Computed values

formula  case  theory  remark  infrared band strength per cell for out-of-plane polarisation [km/mol]
hydroxylated α-cristobalite SiO2(101) (single silanols, 4.9 OH/nm²)  band of the Si-O stretch of OH bonded to Si (mixed with the motion of the slab's own bonds; bend of OH bonded to Si; the lower in wavenumber of 2 such; 2 modes per cell) at the reacting site after the step Mg-O-H* + HfCl4 → Mg-O-HfCl3* + HCl (earlier: MgCp2 binds at O-H and loses Cp as CpH, then H2O replaces the grafted group's Cp with OH, releasing CpH), in-plane cell area of 1.6 nm²  r²SCAN+rVV10  not checked against measurements; the product may have lower forms  140